TaTiSi (Fmmm) / DFT (PBEsol) / electronic density of states near the Fermi level (within about 0.2 eV): 0.643 states/eV per atom / Hill-averaged shear modulus GH: 123.6 GPa / modulus of elasticity (Hill average): 304.1 GPa / ħω_p (directional average): 3.728 eV / orientationally averaged ρλ figure of merit: 13.43 10⁻¹⁶ Ω m² / Poisson's ratio (Voigt–Reuss–Hill average): 0.231
TaNi2As2 (tantalum nickel arsenide) (No. 164) / vdW-DF3-opt2 / electronic density of states near the Fermi level (within about 0.2 eV): 0.453 states/eV per atom
Nb8Ag (I4/mmm) / DFT-LDA / electronic density of states near the Fermi level (within about 0.2 eV): 0.935 states/eV per atom
Au2CrO2 (gold chromium oxide) (No. 164), -1% equibiaxial strain in (0001) / WC (remark: doubtful) / electronic density of states near the Fermi level (within about 0.2 eV): 0.497 states/eV per atom
Ti3Zr3Ge2As (No. 189), +2% equibiaxial strain in (0001) / r²SCAN-L / electronic density of states near the Fermi level (within about 0.2 eV): 0.397 states/eV per atom
Co-Ni compound CoNi5 (No. 65), constrained to the CoCu5 lattice / vdW-DF-cx / electronic density of states near the Fermi level (within about 0.2 eV): 1.563 states/eV per atom / DOS spin polarization near EF: -77.88 % / largest local magnetic moment (spin contribution): 1.736 μB
CaAg2Ge2 (I4/mmm) / HISS / electronic density of states near the Fermi level (within about 0.2 eV): 0.245 states/eV per atom
HfRhP (P-62m) / revTPSS / electronic density of states near the Fermi level (within about 0.2 eV): 0.387 states/eV per atom
Zr-Hf-Mo compound ZrHfMo (No. 107), constrained to the ZrNbMo lattice / r²SCAN-L / electronic density of states near the Fermi level (within about 0.2 eV): 1.455 states/eV per atom / mean Fermi speed: 3.142 10⁵ m/s
AgAl3 (Pmmn) / rSCAN / electronic density of states near the Fermi level (within about 0.2 eV): 0.269 states/eV per atom
Ca-Li-In compound CaLi2In (No. 225), constrained to the CaAu2In lattice / rSCAN / electronic density of states near the Fermi level (within about 0.2 eV): 0.609 states/eV per atom / mean Fermi speed: 4.379 10⁵ m/s
Ta2V3 (Fmmm) / DFT (PBEsol) / electronic density of states near the Fermi level (within about 0.2 eV): 1.354 states/eV per atom
Sr-Mg-Ga compound SrMgGa3 (No. 119), constrained to the SrMgAl3 lattice / HSE06 hybrid DFT / electronic density of states near the Fermi level (within about 0.2 eV): 0.224 states/eV per atom
Zr2CuAs4 (zirconium copper arsenide) (No. 115), -1.5% equibiaxial strain in (001) / HSE06 hybrid DFT / electronic density of states near the Fermi level (within about 0.2 eV): 0.160 states/eV per atom / E_strained − E_unstrained: 5.434 meV/atom / average in-plane stress (σxx + σyy)/2 (tensile > 0): -3.359 GPa
ScAg2In4 (P4/mmm) / DFT (PBEsol) / electronic density of states near the Fermi level (within about 0.2 eV): 0.387 states/eV per atom / Hill-averaged shear modulus GH: 31.87 GPa / modulus of elasticity (Hill average): 83.71 GPa / single-crystal elastic constant C11: 125.9 GPa / single-crystal elastic constant C12: 36.14 GPa / single-crystal elastic constant C13: 58.59 GPa
Ti-Hf-Ga compound TiHfGa6 (No. 123) / HSE06 hybrid DFT (remark: doubtful) / electronic density of states near the Fermi level (within about 0.2 eV): 0.401 states/eV per atom
HfCuSi2 (P4/nmm), -1.2% biaxial strain in the (001) plane / HSE06 hybrid DFT / electronic density of states near the Fermi level (within about 0.2 eV): 0.308 states/eV per atom / E_strained − E_unstrained: 3.773 meV/atom / average in-plane stress (σxx + σyy)/2 (tensile > 0): -3.166 GPa
Ag-Cu compound Ag4Cu (No. 139) / r2SCAN meta-GGA / electronic density of states near the Fermi level (within about 0.2 eV): 0.262 states/eV per atom
Sc-Pd-Ag compound Sc3Pd2Ag (No. 123) / SG4 / electronic density of states near the Fermi level (within about 0.2 eV): 0.742 states/eV per atom
Heusler GaNi2Hf, constrained to the TiNi2Ga lattice / TPSS / electronic density of states near the Fermi level (within about 0.2 eV): 0.661 states/eV per atom / mean Fermi speed: 3.541 10⁵ m/s / largest local magnetic moment (spin contribution): 0.000 μB
Nb-Ru-Ni compound Nb2RuNi (No. 123) / DFT (PBEsol) / electronic density of states near the Fermi level (within about 0.2 eV): 0.864 states/eV per atom / mean Fermi speed: 5.030 10⁵ m/s / Hill-averaged shear modulus GH: 68.79 GPa / modulus of elasticity (Hill average): 187.7 GPa / single-crystal elastic constant C11: 267.1 GPa / single-crystal elastic constant C12: 207.2 GPa
Zr2Si2TeSe (P4mm) / WC / electronic density of states near the Fermi level (within about 0.2 eV): 0.152 states/eV per atom
Mo3N (molybdenum nitride) (No. 182) / HSE06 hybrid DFT / electronic density of states near the Fermi level (within about 0.2 eV): 0.533 states/eV per atom
Ir-Ni compound Ir2Ni (No. 164), +2% [11-20] uniaxial strain, lateral dimensions fixed / DFT (PBEsol) / electronic density of states near the Fermi level (within about 0.2 eV): 1.333 states/eV per atom / mean Fermi speed: 3.829 10⁵ m/s / DOS spin polarization near EF: -5.35 % / largest local magnetic moment (spin contribution): 0.095 μB / E_strained − E_unstrained: 9.641 meV/atom / axial stress under uniaxial loading (tensile positive): 11.37 GPa